Calculated properties

[transition-state theory on rev-vdW-DF2//r2SCAN+rVV10] NH2/NH-terminated β-Si3N4(0001) (6.0 NH2 nm⁻², 6.0 NH nm⁻²), reaction N-WCl4* + N2H4 → N-WCl3(NHNH2)* + HCl (co-reactant's ligand exchange; following N-H* + WCl5 → N-WCl4* + HCl; the grafted W is bonded to one N of the surface; one surface proton has also moved), 1.50 nm² cell (remark: r2SCAN+rVV10 missed its lab check on barriers; a lower path may exist; the products lie above the transition state): log10 of the reaction rate per free site in s⁻¹ from the gas at 1 Torr and 200 °C = 0.8, log10 of the reaction rate per free site in s⁻¹ from the gas at 1 Torr and 300 °C = 1.1, log10 of the reaction rate per free site in s⁻¹ from the gas at 1 Torr and 400 °C = 1.3, base-10 logarithm of the rate constant (s⁻¹) at 100 °C, with the adsorbed state as the initial state = 0.1, base-10 logarithm of the rate constant (s⁻¹) at 200 °C, with the adsorbed state as the initial state = 2.9, base-10 logarithm of the rate constant (s⁻¹) at 300 °C, with the adsorbed state as the initial state = 4.8
[transition-state theory on HSE06-D3(BJ)//r2SCAN+rVV10] Ge(100)-2×1 with both atoms of every dimer capped by a single H, reaction Ge-H* + BCl3 → Ge-Cl* + BHCl2 (ligand's swap with surface hydrogen), 1.28 nm² cell (remark: not checked against measurements): log10 of the reaction rate per free site in s⁻¹ from the gas at 1 Torr and 100 °C = 0.0, log10 of the reaction rate per free site in s⁻¹ from the gas at 1 Torr and 200 °C = 0.4, log10 of the reaction rate per free site in s⁻¹ from the gas at 1 Torr and 300 °C = 0.6, log10 of the reaction rate per free site in s⁻¹ from the gas at 1 Torr and 400 °C = 0.8, base-10 logarithm of the rate constant (s⁻¹) at 100 °C, with the adsorbed state as the initial state = 6.3, base-10 logarithm of the rate constant (s⁻¹) at 200 °C, with the adsorbed state as the initial state = 7.7